{"formula": "AlBa3O", "sg": "No. 221", "xc": "r2SCAN", "site magnetic moment (max.) [μB]": 0.33, "magnetization [T]": 0.05, "abs((N_↑ − N_↓)/(N_↑ + N_↓)) at E_F [%]": 42, "energy of the lowest non-ferromagnetic order relative to the ferromagnetic state [meV per magnetic atom]": 18}
{"formula": "GdScO3", "sg": "Pnma", "xc": "r2SCAN", "site magnetic moment (max.) [μB]": 6.85, "magnetization [T]": 0.00, "energy of the lowest non-ferromagnetic order relative to the ferromagnetic state [meV per magnetic atom]": -2}
{"formula": "GaFeNd3Se7", "sg": "No. 173", "xc": "r2SCAN", "remark": "4f moments left out; the magnetic order is undecided", "site magnetic moment (max.) [μB]": 3.39, "magnetization [T]": 0.00}
{"formula": "Ir2V", "sg": "No. 164", "xc": "r2SCAN", "remark": "the magnetic order is undecided", "site magnetic moment (max.) [μB]": 0.14, "magnetization [T]": 0.04, "abs((N_↑ − N_↓)/(N_↑ + N_↓)) at E_F [%]": 12, "energy of the lowest non-ferromagnetic order relative to the ferromagnetic state [meV per magnetic atom]": 0.0}
{"formula": "Al7CoGd8O24", "sg": "No. 2", "xc": "r2SCAN", "site magnetic moment (max.) [μB]": 6.87, "magnetization [T]": 0.00, "energy of the lowest non-ferromagnetic order relative to the ferromagnetic state [meV per magnetic atom]": -2}
{"formula": "Ga2Sc5Sb", "sg": "No. 140", "xc": "r2SCAN+rVV10", "site magnetic moment (max.) [μB]": 0.30, "magnetization [T]": 0.14, "abs((N_↑ − N_↓)/(N_↑ + N_↓)) at E_F [%]": 69, "energy of the lowest non-ferromagnetic order relative to the ferromagnetic state [meV per magnetic atom]": 9}
{"formula": "CrBF5", "sg": "No. 15", "xc": "r2SCAN+U", "remark": "the magnetic order is undecided", "site magnetic moment (max.) [μB]": 3.10, "magnetization [T]": 0.49, "energy of the lowest non-ferromagnetic order relative to the ferromagnetic state [meV per magnetic atom]": 0.0}
{"formula": "MnSb2S4", "sg": "No. 62", "xc": "r2SCAN+rVV10", "site magnetic moment (max.) [μB]": 4.25, "magnetization [T]": 0.00, "energy of the lowest non-ferromagnetic order relative to the ferromagnetic state [meV per magnetic atom]": -20}